DFT results

## hydroxylated anatase TiO$_2$(001) surface (4.7 terminal OH/nm²), surface O atom (bonded to Ti, and to Si of the adsorbate; 0.4 Å above the adsorbate-free surface's top heavy atom) beside reacted SiH2I2 (split into H2ISi (on O) and I (on Ti)), coverage 0.78 per nm²
r2SCAN ΔSCF on r2SCAN+rVV10 geometries results
remark: its lab check passed, but had no case like this; the real surface's full reconstruction is left out; other products may be lower
BE(O 1s) relative to E$_{vac}$ of the surface prior to adsorption (single-line experimental calibration): 536.08 eV
XPS chemical shift of O 1s from the substrate component: 0.43 eV
O 1s core-level shift excluding final-state screening, relative to the same line of the substrate: -0.44 eV
O 1s final-state shift vs. the substrate line: 0.87 eV

## bare hexagonal La2O3(0001), surface O atom (bonded to La, and to C of the adsorbate; 1.8 Å above the adsorbate-free surface's top heavy atom) beside intact adsorbed Mo(CO)6, coverage 0.83 per nm²
PBEsol ΔSCF on r2SCAN+rVV10 geometries results
remark: its lab check passed, but had no case like this; a bond of the surface opens; a little less sure, as it converged slowly
BE(O 1s) relative to E$_{vac}$ of the surface prior to adsorption (single-line experimental calibration): 535.44 eV

## hydroxylated monoclinic HfO2(-111), with 2.3 terminal OH and 2.3 bridging OH per nm², surface O atom (bonded to 2 Hf, and to Zr of the adsorbate; 0.7 Å below the adsorbate-free surface's top heavy atom) beside the adsorbed product of the step O-H* + O-Zr(NMe2)3* → (O)2Zr(NMe2)2* + HNMe2 (earlier: Zr(NMe2)4 binds at O-H and loses NMe2 as HNMe2), coverage 0.76 per nm²
PBEsol ΔSCF on r2SCAN+rVV10 geometries results
remark: its lab check passed, but had no case like this; the product may have lower forms
BE(O 1s) relative to E$_{vac}$ of the surface prior to adsorption (single-line experimental calibration): 534.90 eV
XPS chemical shift of O 1s from the substrate component: -0.45 eV

## Si(100)-(2×1), with one OH and one H on each dimer, and every OH on the same side of the row, O atom (in a molecule with no bond to the surface; bonded to H and S; donating an H bond to O) of intact adsorbed MeSO3H, coverage 0.85 per nm²
PBEsol ΔSCF on r2SCAN+rVV10 geometries results
remark: its lab check passed, but had no case like this; the surface is metastable, as it has a lower form; at best metastable, as a reacted form is lower
BE(O 1s) relative to E$_{vac}$ of the surface prior to adsorption (single-line experimental calibration): 538.09 eV

## α-cristobalite SiO$_2$ (101) with silanol number α$_{OH}$ = 4.9 nm⁻² (single silanols), surface O atom (bonded to H and Si, and to Sc of the adsorbate; level with the adsorbate-free surface's top heavy atom) beside the adsorbed product of the step O-Sc(C5H5)2* + O3 → O-Sc(C5H5)(C5H5O3)* (earlier: ScCp3 binds at O-H and loses Cp as CpH), coverage 0.61 per nm²
HSE06 ΔSCF on r2SCAN+rVV10 geometries results
remark: its lab check passed, but had no case like this; the product may have lower forms
BE(O 1s) relative to E$_{vac}$ of the surface prior to adsorption (single-line experimental calibration): 539.65 eV
XPS chemical shift of O 1s from the substrate component: 1.70 eV

## hydroxylated (0001) slab of wurtzite ZnO (bridging OH: 5.6 nm⁻²), O atom (in C4H13N2OSn; bonded to H and Sn, and to Zn of the surface; donating an H bond to O) of the adsorbed product of the step O-Sn(NMe2)3* + H2O → O-Sn(NMe2)2(OH)* + HNMe2 (earlier: Sn(NMe2)4 binds at O-H and loses NMe2 as HNMe2), coverage 0.92 per nm²
r2SCAN ΔSCF on r2SCAN+rVV10 geometries results
remark: its lab check passed, but had no case like this; the slab has an unscreened polarization field; the slab's own field lowers the top's lines by roughly 0.2 eV against the substrate's; the product may have lower forms
BE(O 1s) relative to E$_{vac}$ of the surface prior to adsorption (single-line experimental calibration): 534.22 eV
XPS chemical shift of O 1s from the substrate component: 0.94 eV
O 1s core-level shift excluding final-state screening, relative to the same line of the substrate: 0.03 eV

## hydroxylated monoclinic ZrO2(001), with 7.5 bridging OH per nm², surface O atom (bonded to 2 Zr, and to Al of the adsorbate; 0.1 Å below the adsorbate-free surface's top heavy atom) beside the adsorbed product of the step O-H* + AlEt3 → O-AlEt2* + C2H6, coverage 0.93 per nm²
PBEsol ΔSCF on r2SCAN+rVV10 geometries results
remark: its lab check passed, but had no case like this; the product may have lower forms
BE(O 1s) relative to E$_{vac}$ of the surface prior to adsorption (single-line experimental calibration): 534.85 eV
XPS chemical shift of O 1s from the substrate component: -0.28 eV

## hydroxylated α-Al2O3(1-102), with 4.1 terminal OH and 4.1 bridging OH per nm², surface O atom (bonded to 2 H and Al; donating an H bond to F, donating an H bond to O; 0.1 Å above the adsorbate-free surface's top heavy atom) beside reacted HF (split into F (on Al) and H (on O)), coverage 0.82 per nm²
PBEsol ΔSCF on r2SCAN+rVV10 geometries results
remark: its lab check passed, but had no case like this; other products may be lower
BE(O 1s) relative to E$_{vac}$ of the surface prior to adsorption (single-line experimental calibration): 538.32 eV
XPS chemical shift of O 1s from the substrate component: 2.46 eV